Simulation summary

Crystal; Space group; Case; Theory; Remark; Result
(101̄0) surface of β-Si₃N₄ bearing 4.5 NH₂ and 4.5 NH per square nanometer; -; band of the Si-N stretch of NH2 bonded to Si (2 modes per cell) at the reacting site before the step N-H* + SiMe3(NMe2) → N-SiMe3* + HNMe2, slab model with a cell area of 1.3 nm²; r2SCAN+rVV10; such values missed their lab check in r2SCAN+rVV10; "harmonic wavenumber (intensity-weighted mean) 841 cm-1; harmonic wavenumber with D in place of H 806 cm-1"
monoclinic ZrO2; P21/c; Ge on Zr's site next to Mg on Zr's site, charge -1, spin 1/2, about C1 symmetry, nucleus: Zr with 7 O at 2.05 to 2.31 Å, 3.64 Å from the atom with the most spin; HSE06; "this charge is never the stable one; the isotropic part lacks core polarization"; axial ⁹¹Zr hyperfine coupling b (A∥ = a + 2b) -1.03 MHz
AlN(101̄0) with coadsorbed NH₂ and H, one on each first-layer Al and N atom, respectively; -; In atom (bonded to 3 C, and to N of the surface) of intact adsorbed InMe3, adsorbed at an areal density of 1.08/nm²; r2SCAN+rVV10; -; "shortest bond length In-C 2.18 Å; longest bond length In-C 2.20 Å; bond length In-N (to the surface) 2.38 Å; height above the adsorbate-free surface's top heavy atom 2.1 Å"
a-In–Ga–Zn–O with cation ratio In:Ga:Zn = 3:2:1; -; "Ga atom (neighbours O at 1.83, 1.83 and 1.84 Å; H at 1.57 Å; nearest metal Ga at 2.96 Å; 1.57 Å from the defect) at interstitial H (charge -1; as H on metal; nearest metals Ga at 1.6 Å, Zn at 1.8 Å, Ga at 2.9 Å, Ga at 3.2 Å and In at 3.4 Å)"; r2SCAN; "such values missed their lab check; a learned potential made the glass; usually not the lowest form at this charge"; "quadrupole coupling C_Q of ⁷¹Ga -12.0 MHz; field-gradient asymmetry η 0.77"